Simulation summary

Q: What does HSE06 give for AgCs3O2 (Pnnm)?
A: The computed minimum direct band gap is 2.86 eV and the computed E_gap with SO coupling is 2.84 eV.

Q: What does r2SCAN give for ScSmGe (I4/mmm)?
A: The intraband plasma frequency is 2.16 eV, the √⟨v_F²⟩ is 2.91 ×10⁵ m/s, the electrical resistivity times electron MFP is 33.4 ×10⁻¹⁶ Ω m², the minimum plasma frequency is 1.48 eV, the highest plasma frequency ωp in any direction is 2.43 eV and the product of bulk resistivity and mean free path (ρ0λ) along the optimal axis is 26.4 ×10⁻¹⁶ Ω m².

Q: What does r²SCAN + SOC give for C18H15N3O4 (P-1)?
A: The r2SCAN Eg w/ SOC is 2.74 eV.

Task: estimate the r2SCAN result for PdNi8Co2 (C2/m).
Answer: logarithmic derivative of the magnetic moment with respect to volume 0.56 and bulk modulus (K) 216 GPa

Q: What does HSE06 give for Na5BiSe4 (Immm)?
A: The computed minimum direct band gap is 2.11 eV, the computed E_gap with SO coupling is 1.51 eV and the computed spin-orbit-corrected direct band-gap energy is 1.71 eV.

Task: estimate the r2SCAN result for GaNi4Y4 (C2/m).
Answer: occupation n_4p per Ga atom 2.6 and centre of gravity of the occupied Ga 4p states with respect to the Fermi energy -2.69 eV

Q: What does r2SCAN give for AlIr2TaCa (I-4m2)?
A: The real part of the dielectric function at 633 nm is 4.9 and the imaginary part of the dielectric function at 633 nm is 14.

Q: What does r2SCAN give for InNi6Cr (P4/mmm)?
A: The volume-normalised absorption cross-section of a small spherical particle in water over 400–700 nm is 14 μm²/μm³ and the volume-normalised absorption cross-section of a small spherical particle in water over 700–1350 nm is 2.9 μm²/μm³.

Q: What does r2SCAN give for Ca2SrCs3F9 (P-3m1)?
A: The enthalpy of formation is -3.72 eV per atom.

Task: estimate the r2SCAN result for MoPaScO6 (P-31c).
Answer: computed band gap Eg 0.00 eV

Task: estimate the r2SCAN result for Ni2CuSb (Fm-3m) (remark: metallic, and in good metals electrons carry most of the heat).
Answer: B/G 5.28, longitudinal elastic wave velocity (vl) 4.67 km/s, transverse wave speed cT 1.82 km/s, average speed of sound 2.06 km/s, Debye temperature θD 261 K and κL,min 0.84 W/(m K)

Task: estimate the r2SCAN result for Ca4HoO10B3 (Cm).
Answer: energy separation between the two highest valence bands 0.13 eV